Pt(111)-supported Pd2 cluster, lowest-energy flat-lying configuration by r2SCAN+rVV10 (remark: the program warned about an electronic state) -> shortest Pd-Pd bond length in the cluster 2.74 Å, minimum distance to surface Pt atoms 2.57 Å, net atomic charge summed over the cluster, Bader method 0.21 e, net Hirshfeld spin moment of the cluster 0.0 μ_B, E_adh, frozen free-cluster reference (positive = bound) 6.39 eV
a 3-atom Pd cluster on bare wurtzite ZnO(10-10), lowest heaped or upright form by r2SCAN+rVV10 -> shortest Pd-Pd bond length in the cluster 2.42 Å, minimum distance to surface O atoms 2.16 Å, net atomic charge summed over the cluster, Bader method 0.09 e, net Hirshfeld spin moment of the cluster 0.0 μ_B, E_adh, frozen free-cluster reference (positive = bound) 3.24 eV